Computed values

According to r2SCAN+rVV10, the reaction O-H* + SiMe3(NMe2) → O-SiMe3* + HNMe2 (first ligand exchange) on amorphous SiO$_{2}$ with 4.1 OH/nm² (1.45 nm² cell) (remark: one patch of a glass that a learned potential made) has a zero-point correction to the adsorption energy before reaction of 0.01 eV and a zero-point correction to the reaction energy (from the separated reactants to the separated products) of 0.04 eV. At the rev-vdW-DF2 level, the step in which adsorbed CH$_{3}$C(O)CHCHC(CC)CC and adsorbed O react to give adsorbed CH$_{2}$C(O)CHCHC(CC)CC and adsorbed OH on Ru(10$\bar{1}$1) (remark: this method missed its lab check; the barrier may be too low, as DFT didn't follow the whole path; the barrier may be far too high, as the path may not begin at the reactant's lowest pose) shows an activation barrier from the separately adsorbed reactants of 1.32 eV. According to B3LYP-D4/C-PCM, the third transition state in the aqueous cleavage of the Si-Si bond of SiH(SiH3)2-SiH3 (a cluster model of silicon) by water (helped by ethylenediamine) (3 further explicit waters, etchant at 1 mol/L, associative path; at this point: H transfer) has a Si-Si distance (bond to the leaving group) of 5.694 Å and a magnitude of the imaginary frequency of 1159 cm-1. According to LDA, Si/Ti co-substituted Pca2₁ HfO$_{2}$ (Si on 3.12% of cation sites, Ti on 3.12% of cation sites) (stress-free, one quasi-random Hf30SiTiO64 cell) (remark: not checked against measurements) has a mean optical permittivity of 5.20. According to DD-PBE0 on HSE06 geometries, the complex formed by a hydrogen interstitial and titanium replacing hafnium in monoclinic HfO$_{2}$ (charge 0, spin 1/2, about C1 symmetry, nucleus: Hf with 7 O at 2.05 to 2.25 Å, 3.4 Å from the atom with the most spin) has a net spin on the atom (in its Voronoi cell) of 0.002 electrons. According to RPBE-D3//r2SCAN+rVV10, SiMe3Cl adsorbed on fluorinated wurtzite ZnO(10-10), with 11.9 F per nm² (coverage 0.75 per nm², intact) (remark: not checked against measurements; the surface is metastable, as it has a lower form; at best metastable, as a reacted form is lower in r2SCAN+rVV10; a bond of the surface opens) has an adsorption energy (negative if bound) of -0.66 eV. According to rev-vdW-DF2, benzotriazole adsorbed on W(110), with half a layer of O in threefold hollows (2×1) (coverage 0.88 per nm², intact) (remark: not checked against measurements) has an adsorption energy (negative if bound) of -2.06 eV. At the a collision-limit estimate on ωB97M-V//PBE0-D3(BJ) level, the gas-phase reaction Bi(OMe)3 → Bi(OMe)2 + OMe (remark: not checked against measurements) shows a log10 of an upper bound on the high-pressure rate constant in s⁻¹ (200 °C) of -9.9, a log10 of an upper bound on the high-pressure rate constant in s⁻¹ (300 °C) of -4.9 and a log10 of an upper bound on the high-pressure rate constant in s⁻¹ (400 °C) of -1.4.